Computed values

crystal, space group, case, functional, remark, result
amorphous Al2O3 with 7.2 OH/nm², -, "N,N-dimethylaniline adsorbed, at a gas pressure of 10 Pa, in a 1.11 nm² simulation cell", transition-state theory on optB88-vdW//r²SCAN+rVV10, not checked against measurements; one patch of a glass that a learned potential made; the slab has a lower form, "log10(equilibrium coverage) of the molecularly adsorbed species at 250 °C, as a fraction of sites and with reactions neglected -1.6"
hydroxylated m-HfO2(-111) (2.3 terminal OH and 2.3 μ-OH per nm²), -, "band of the O-H stretch of weakly hydrogen-bonded OH bonded to Hf (the lower in wavenumber of 2 such; one mode per cell) at the reacting site after the step O-H* + HfI4 → O-HfI3* + HI, cell area 1.3 nm²", PBEsol, not checked against measurements; the product may have lower forms, IIR per cell (E ⊥ surface) 30 km/mol
gas-phase EI fragmentation pathway ZnHF + e⁻ → ZnF + H⁺ + 2e⁻, -, -, B2GP-PLYP-D3(BJ)//ωB97X-D3(BJ), not checked against measurements, reaction threshold energy from thermochemistry at 0 K 16.93 eV
N2O adsorbed on a bare MgO(100) slab, -, associative (non-dissociative) adsorption at 0.71 nm⁻², HSE06-D3//r²SCAN+rVV10, -, E_ads (negative for stable adsorption) -0.35 eV
gas-phase reaction Hf(NEt2)4 + HF → HfF(NEt2)3 + HNEt2, -, -, transition-state theory on r²SCAN-D4//PBE0-D3(BJ), not checked against measurements; the reactants first form a complex; the barrier from the reactants' complex may be much higher, "log10(k′/s⁻¹), with k′ the pseudo-first-order rate constant at 100 Pa co-reactant and 300 °C 6.4; log10(k′/s⁻¹), with k′ the pseudo-first-order rate constant at 100 Pa co-reactant and 400 °C 5.8"
an adlayer of atomic Cl on Si-terminated MnP-type RhSi(011) (axes b < a < c), -, 1.58 nm² cell, rev-vdW-DF2, not checked against measurements, "average formation energy per adsorbed species at 8.8 per square nanometre, relative to Cl2 in the gas phase -1.83 eV; average formation energy per adsorbed species at 10.1 per square nanometre, relative to Cl2 in the gas phase -1.77 eV"
amorphous InGaZnO_x (In/Ga/Zn molar ratio 3/2/1), -, "H atom (of a hydroxyl; nearest O at 1.028 and 1.47 Å; its O has Ga at 1.92 Å (which has 5 O), In at 2.26 Å (6 O), In at 2.54 Å (6 O)) at interstitial H (charge -1; as a hydroxyl; nearest metals Ga at 2.3 Å, Zn at 2.5 Å, Ga at 2.6 Å, In at 2.8 Å and In at 2.8 Å)", r2SCAN, "such values missed their lab check, which had only other elements; a learned potential made the glass; metals trap two of the electrons, and in HSE06 such forms are almost never as stable as charge +1; includes a lasting rearrangement of the glass", quadrupolar coupling C_Q(²H) 0.139 MHz; EFG asymmetry parameter η 0.06
gas-phase dissociative ionization e⁻ + ZnH(NHtBu) → Zn(NHtBu)⁺ + H + 2 e⁻, -, -, ωB97M-V//ωB97X-D3(BJ), not checked against measurements, reaction threshold energy from thermochemistry at 0 K 10.92 eV
gaseous HfCl2(OEt), -, name: dichloro(ethoxo)hafnium, ωB97M-V//ωB97X-D3(BJ), -, Hf 5d character of the added electron's orbital in the geometry-optimised anion 48 %; Hf 6s character of the added electron's orbital in the geometry-optimised anion 44 %; contribution from outside the free atoms' occupied shells to the extra electron's orbital in the optimised anion 6 %; root-mean-square orbital radius r_rms of the excess electron (relaxed anion) 2.1 Å
vapor-phase ligand metathesis of WF6 with SiH2Cl2 giving WClF5 and SiH2ClF, -, -, ωB97M-V//ωB97X-D3(BJ), not checked against measurements, ΔH‡(298 K) relative to separated reactants on the singlet surface 118.3 kJ mol⁻¹
gas-phase addition of H2 to MoO2F2 to form Mo(OH)2F2, -, -, transition-state theory with Eckart tunneling on ωB97M-V//ωB97X-D3(BJ), "not checked against measurements; needs a change of spin, so may be far slower; may be far slower at low pressure; a path in another spin may be far faster", base-10 logarithm of the bimolecular rate constant in cm³ molecule⁻¹ s⁻¹ for the singlet path at 100 °C in the high-pressure limit -39.8; base-10 logarithm of the bimolecular rate constant in cm³ molecule⁻¹ s⁻¹ for the singlet path at 200 °C in the high-pressure limit -34.7; base-10 logarithm of the bimolecular rate constant in cm³ molecule⁻¹ s⁻¹ for the singlet path at 300 °C in the high-pressure limit -31.0; base-10 logarithm of the bimolecular rate constant in cm³ molecule⁻¹ s⁻¹ for the singlet path at 400 °C in the high-pressure limit -28.3
beta-Si3N4, P63/m, "complex formed by substitutional P on the Si site and substitutional P on the Si site, charge +1, spin 1/2, about C1 symmetry, nucleus: N with 2 P at 1.58 to 2.08 Å and 1 Si at 1.73 Å, 2.08 Å from the atom with the most spin", HSE06, this charge is never the stable one, smallest-magnitude principal value of the ¹⁴N hyperfine tensor 122 MHz; principal component of A(¹⁴N) with the second-largest magnitude 122 MHz; principal ¹⁴N hyperfine coupling constant of largest magnitude 147 MHz; core-polarization contribution to the ¹⁴N isotropic hyperfine coupling constant -6.09 MHz
TaAs, I41md, "unsupported 1.12-nm-thick nanosheet with (112) faces, made, thickness: 10 atomic layers, surfaces: nonequivalent, top termination: Ta", r2SCAN, "magnetic here, unlike the bulk, perhaps spuriously", "optimized spacing between atomic layers 1 and 2 counted from the top surface (negative since the layers have crossed) -0.158 Å; relaxed d_2,3 (top layer = 1) 2.071 Å; relaxed d_3,4 (top layer = 1) 0.545 Å"
O vacancy binding two H atoms in amorphous In-Ga-Zn-O (In:Ga:Zn = 5:1:6), -, site average, HISS, a learned potential made the glass; not checked against measurements, minimum one-step diffusion barrier for H hopping between metal neighbors in the 0 charge state 0.71 eV
gaseous TeF3, -, name: tellurium trifluoride, binary-encounter-Bethe (BEB) theory on Hartree-Fock orbitals with an ωB97M-V threshold, not checked against measurements, maximum total EI cross section 6.37 Å²; position of the maximum in the electron ionisation cross-section 105 eV
PSG with a cation fraction P/(P + Si) of 1/9 (model Si32P4O74), -, "reaction P-O + HCl → P-Cl + H-O of one molecule with one P-O bond, one bond selected for low ETS, r = 1.6 Å, CN(attacked P) = 4 O, CN(leaving O) = 2 P, θ(P–O–P) = 133°", rev-vdW-DF2 on r²SCAN+rVV10 geometries, not checked against measurements; the glass is a bond-switching model, encounter complex energy relative to the infinitely separated molecule and glass -0.17 eV
bare Cu(111) surface, -, "reaction Hf(NMe2)4 → C8H23HfN4* + H* (by C-H scission; Hf(NMe2)4 = tetrakis(dimethylamido)hafnium) at a full inhibitor layer of (dimethylamino)dimethyl(octyl)silane (bound by SiMe2(nOct)(NMe2) → SiC12H28N* + ½ H2; 1.3 per nm²), at a gas pressure of 10 Pa, in a 1.48 nm² simulation cell", transition-state theory on r²SCAN+rVV10, "not checked against measurements; an unconfirmed saddle; assumes that the H is carried off; the inhibitors move aside, over an unknown barrier; with estimated vibrations", "log10 of the site-normalized net reaction rate in s⁻¹ at 150 °C, with competing channels neglected -12.9; log10 of the site-normalized net reaction rate in s⁻¹ at 250 °C, with competing channels neglected -11.5; log10 of the site-normalized net reaction rate in s⁻¹ at 350 °C, with competing channels neglected -10.5"
manganese–hafnium neutral-atom pair in isolation, -, "lowest electronic state found, relative to the separated-atom limit", scalar-relativistic LDA, not checked against measurements, V(r = 0.7 Å) 643.8 eV; V(r = 0.8 Å) 354.9 eV; V(r = 0.9 Å) 199.5 eV
gaseous MnI, -, name: manganese monoiodide, binary-encounter-Bethe (BEB) theory on Hartree-Fock orbitals with an ωB97M-V threshold, not checked against measurements; Hartree-Fock's electronic state may differ from DFT's, total electron-impact ionization cross section at 8 eV 0.0870 Å²; total electron-impact ionization cross section at 10 eV 0.678 Å²; total electron-impact ionization cross section at 12 eV 2.08 Å²; total electron-impact ionization cross section at 15 eV 4.07 Å²; total electron-impact ionization cross section at 20 eV 6.32 Å²; total electron-impact ionization cross section at 30 eV 8.63 Å²
an O vacancy in amorphous Ga-Zn oxide (Ga:Zn = 5:1), -, 174-atom sample no. 1, r²SCAN + transition-state theory, a learned potential made the glass; not checked against measurements; corrected for the glass's own relaxation; a lower path may be missing, "log₁₀ D_eff (cm² s⁻¹) at 100 °C, accounting for trapping in charge state 0, with the Fermi level at the conduction-band minimum -27.6; log₁₀ D_eff (cm² s⁻¹) at 200 °C, accounting for trapping in charge state 0, with the Fermi level at the conduction-band minimum -22.1; log₁₀ D_eff (cm² s⁻¹) at 300 °C, accounting for trapping in charge state 0, with the Fermi level at the conduction-band minimum -18.6; log₁₀ D_eff (cm² s⁻¹) at 400 °C, accounting for trapping in charge state 0, with the Fermi level at the conduction-band minimum -16.1"
tetragonal ZrO2, -, substitutional Pb on the Zr site, r2SCAN, this charge state isn't settled, Bader charge of the Pb atom in charge state +2 2.22 e
Pt, Fm-3m, H–vacancy complex, r2SCAN, "not checked against measurements; run without spin, though r2SCAN would give the crystal moments", log10 of the vacancy concentration per host atom required to trap 50% of the H at 100 °C -7.8; log10 of the vacancy concentration per host atom required to trap 50% of the H at 400 °C -4.3; log10 of the vacancy concentration per host atom required to trap 50% of the H at 800 °C -2.6
the gas-phase protolysis Rh(CH2CHCH2)3 + HN(CH3)2 → Rh(CH2CHCH2)2(N(CH3)2) + CH3CHCH2, -, -, ωB97X-D3(BJ), -, "entropy of activation at 298 K and 1 bar (singlet pathway, from separated reactants) -191.2 J/(mol K); ΔZPVE from the separated reactants to the singlet TS -7.4 kJ mol⁻¹"
reaction Ru(CH3C(O)CC(CH3)O)(acac)(CO)2* → Ru(acac)(CO)2* + CH3C(O)CC(CH3)O* on Al-terminated RuAl(100), -, acac: acetylacetonate, harmonic transition-state theory on rev-vdW-DF2, "this method missed its lab check on barriers; a bond is so stretched that an adsorbate may be little more than its pieces; the barrier may be too low, as DFT didn't follow the whole path", log10(kf/s⁻¹) at 200 °C 8.3; log10(kf/s⁻¹) at 300 °C 9.2; log10(kf/s⁻¹) at 400 °C 9.8
the reaction Ti(Cp)* → Ti(cyclo[CCHCHCHCH])* + H* on Al-terminated γ-TiAl(110), -, -, optB88-vdW//rev-vdW-DF2, this method puts whole depositions too far uphill, ΔEr (each adsorbed species calculated separately) 0.29 eV
Ti2N, P42/mnm, "Ge solute, rich limits from the elemental reference phases or the onset of spontaneous vacancy formation, neglecting secondary compound phases", r2SCAN, "not checked against measurements; a lower, disordered structure isn't counted; this route is in doubt", "Ti-rich equilibrium activation enthalpy of interstitial diffusion, with its most stable site as the zero of energy 2.18 eV; N-rich equilibrium activation enthalpy of interstitial diffusion, with its most stable site as the zero of energy 2.18 eV"
C1-structure CoSi2(100) with Si termination and one C adatom per simulation cell, -, A = 113 Å² per surface cell, PBEsol + Boltzmann transport, the same calculation in r2SCAN missed its lab check on pure metals; the bare face reconstructs in this cell; includes a change of the whole surface's reconstruction, "diffuse scattering fraction 1 - p (0 for specular scattering) 0.589; one surface's contribution to (ρ − ρ0)d in a thick film 9.73 μΩ cm nm; effective diffuse-scattering area per defect -5.4 Å²; increase in ρt over the clean surface, normalized to 1 defect per nm² -0.89 μΩ cm nm"
surface reaction NH3(ads) + Cl(ads) → NH2(ads) + HCl(ads) on Mo(321), -, -, harmonic transition-state theory on rev-vdW-DF2, "this method missed its lab check on barriers; the barrier may be too low, as DFT didn't follow the whole path", "log₁₀(k1/s⁻¹), forward step, per site with θ = 1 for each adsorbed reactant, T = 200 °C -9.7; log₁₀(k1/s⁻¹), forward step, per site with θ = 1 for each adsorbed reactant, T = 300 °C -5.8; log₁₀(k1/s⁻¹), forward step, per site with θ = 1 for each adsorbed reactant, T = 400 °C -3.0; log10 of the reverse reaction rate per site in s⁻¹ at unit coverages and 300 °C 6.2"
clean AlN(10-10) surface, -, "surface Al atom (bonded to 3 N, and to Cl of the adsorbate; 0.1 Å above the adsorbate-free surface's top heavy atom) beside reacted HCl (split into Cl (on Al) and H (on N)), at a coverage of 1.08/nm²", r²SCAN ΔSCF on r²SCAN+rVV10 geometries, "its lab check passed, but had no case like this; its calibration, in a metal, may not carry over; other products may be lower", Al 2p3/2 XPS binding energy referred to the vacuum level of the surface before adsorption and calibrated to a single measured peak 78.34 eV
CH3CNHC* dissociation to CH3CNC* + H* at the (111) surface of rhodium, -, -, r²SCAN+rVV10//rev-vdW-DF2, the same calculation in rev-vdW-DF2 missed its lab check; the slab's lower magnetic state isn't used, barrier height from the adsorbed reactant to the transition state 1.30 eV
SiF4 + CH3OH → SiF3OCH3 + HF (gas-phase protonolysis), -, -, PBE0-D3(BJ)//ωB97X-D3(BJ), -, ΔHr(T = 298 K) 25.4 kJ mol⁻¹
amorphous SiO2 film on amorphous InGaZnO4, -, In atom (bonded to 5 O at 2.02 to 2.25 Å; 2.6 Å from the defect's centre; 1.0 Å into the amorphous InGaZnO4 from the interface) at an O vacancy with added H (charge +2; spin moment 1 μB; 1.4 Å into the amorphous InGaZnO4 from the interface) in a stack, HSE06 ΔSCF, atoms' shifts narrowly missed their lab check; one small model of the interface; the mean of any spin-split line; includes a wider rearrangement of the stack; atoms move off their sites; the passivant doesn't stay bonded at the defect, ΔBE(In 3d) vs. the interior mean of defect-free amorphous InGaZnO4 1.24 eV